Calculated properties

Within GGA-PBEsol, Au6Bi3Te2Se (space group Cm) is found to have an incompressibility of 82 GPa.

NbIrCuAl (space group F-43m) was studied in r²SCAN, where its incompressibility equals 214 GPa.

Sr3CaSiGeO8 (space group C2) was studied in HISS, where its incompressibility equals 93 GPa.

IrRu (space group Pmma, orthorhombic) was studied in r²SCAN, where its incompressibility equals 362 GPa.